DFT results

Q: What does r²SCAN give for Cu₂SnTe₃ [Cc] (uniaxially strained by -3% along [001])?
A: The longest Te bond length in the first coordination shell is 2.863 Å and the average strain perpendicular to the loading direction is 0.930 %.

Q: What does HSE06+D3 give for C5H8Te3 [C2/c] (at 4 GPa)?
A: The longest Te bond length in the first coordination shell is 2.153 Å and the volumetric strain is -23.61 %.

Task: estimate the rVV10 result for VNi₂Te₆ [C2/m] (under 1.5 GPa).
Answer: longest Te bond length in the first coordination shell 2.742 Å and volumetric strain -3.718 %

Q: What does r²SCAN give for Ir3Se2Te4 [C2/m] (+0.75% uniaxial strain along [100])?
A: The longest Te bond length in the first coordination shell is 2.872 Å and the average strain perpendicular to the loading direction is -0.239 %.

Q: What does r²SCAN give for Bi₂TeO₆ [Cmce] (under 3 GPa)?
A: The longest Te bond length in the first coordination shell is 1.945 Å and the volumetric strain is -2.357 %.

Task: estimate the r2SCAN+D3(BJ) result for Hf₄ZrS₈Te₂ [C2/m] (under 0.5 GPa).
Answer: longest Te bond length in the first coordination shell 2.864 Å and volumetric strain -2.403 %

Q: What does r²SCAN give for Pd₂TeSeS₂ [P1] (biaxially strained by +1% in the (001) plane)?
A: The longest Te bond length in the first coordination shell is 2.594 Å and the lattice strain perpendicular to the (001) planes is -1.710 %.

Q: What does GGA-PBEsol give for TlRbLi₂TeSe [Pm] (biaxially strained by +1.5% in the (001) plane)?
A: The longest Te bond length in the first coordination shell is 2.896 Å and the lattice strain perpendicular to the (001) planes is -0.749 %.

Q: What does HSE give for Ag2CdSiS3Te [Cm] (+0.8% biaxial strain in the (001) plane)?
A: The longest Te bond length in the first coordination shell is 2.810 Å and the lattice strain perpendicular to the (001) planes is -1.037 %.

Task: estimate the r2SCAN+D3(BJ) result for C₁₂H₈N₂Te₄ [P1̄] (under 1 GPa).
Answer: longest Te bond length in the first coordination shell 2.060 Å and volumetric strain -4.856 %

Task: estimate the r²SCAN result for ZnTe [Pnma] (under 1 GPa).
Answer: longest Te bond length in the first coordination shell 2.600 Å and volumetric strain -7.071 %

Q: What does r2SCAN+rVV10 give for SnTe [Pnma] (+2.4% biaxial strain in the (100) plane)?
A: The longest Te bond length in the first coordination shell is 3.003 Å and the lattice strain perpendicular to the (100) planes is -0.911 %.

Q: What does r²SCAN give for Pb₄CdS₂Te₃ [Cm] (under 1 GPa)?
A: The longest Te bond length in the first coordination shell is 3.763 Å and the volumetric strain is -2.635 %.

Q: What does r2SCAN+D3(BJ) give for Sc₂Sb₂Se₃Te₃ [Pm] (under 1 GPa)?
A: The longest Te bond length in the first coordination shell is 3.046 Å and the volumetric strain is -3.126 %.

Task: estimate the r2SCAN+D3(BJ) result for ordered GaTe₀.₂₅Se₀.₇₅ [Cm] (uniaxially strained by +2.4% along [010]).
Answer: longest Te bond length in the first coordination shell 2.643 Å and average strain perpendicular to the loading direction -0.622 %

Q: What does r²SCAN give for Pb4Cu4TeSSe4 [P-1] (-1.2% biaxial strain in the (100) plane)?
A: The longest Te bond length in the first coordination shell is 2.680 Å and the lattice strain perpendicular to the (100) planes is 1.685 %.

Q: What does HSE06+D3 give for ScInTe₃ [Cmc2₁] (uniaxially strained by -4.5% along [100]) (remark: doubtful: two programs disagree under rev-vdW-DF2)?
A: The longest Te bond length in the first coordination shell is 2.982 Å.

Task: estimate the HSE result for Sr₂Ca₄SeTe₅ [C2/m] (uniaxially strained by -1% along [010]).
Answer: longest Te bond length in the first coordination shell 3.306 Å and average strain perpendicular to the loading direction 0.263 %

Task: estimate the HSE06+D3 result for C₂N₂Te [Cmce] (under 1.5 GPa).
Answer: longest Te bond length in the first coordination shell 2.080 Å and volumetric strain -11.52 %

Task: estimate the HSE06+D3 result for ZrTeSe₄ [C2/m] (biaxially strained by +3% in the (100) plane).
Answer: longest Te bond length in the first coordination shell 2.792 Å and lattice strain perpendicular to the (100) planes -1.968 %

Q: What does r²SCAN give for Ge₂SnTe₄ [C2/m] (biaxially strained by -1.6% in the (001) plane)?
A: The longest Te bond length in the first coordination shell is 3.104 Å and the lattice strain perpendicular to the (001) planes is 1.662 %.

Q: What does r²SCAN give for In3GaS4Te2 [Cm] (at 3 GPa)?
A: The longest Te bond length in the first coordination shell is 2.749 Å and the volumetric strain is -9.859 %.

Task: estimate the HSE result for K₂In₂S₃Te [C2] (biaxially strained by -1% in the (010) plane).
Answer: longest Te bond length in the first coordination shell 2.786 Å and lattice strain perpendicular to the (010) planes 0.757 %

Q: What does HSE give for Sc₂Se₂Te [Immm] (biaxially strained by -1% in the (001) plane)?
A: The longest Te bond length in the first coordination shell is 2.897 Å and the lattice strain perpendicular to the (001) planes is 0.788 %.